DFT results

α-alumina (#167), p-type conduction / r2SCAN with spin–orbit coupling / maximum PF/τ at 300 K 25 ×10¹⁰ W/(m K² s) / maximum PF/τ at 600 K 48 ×10¹⁰ W/(m K² s) / maximum PF/τ at 900 K 61 ×10¹⁰ W/(m K² s)
In7GaP8 (F-43m), holes / HSE06 with spin–orbit coupling / (S²σ/τ)_max at T = 300 K subject to abs(S) ≥ 100 μV/K 13 ×10¹⁰ W/(m K² s)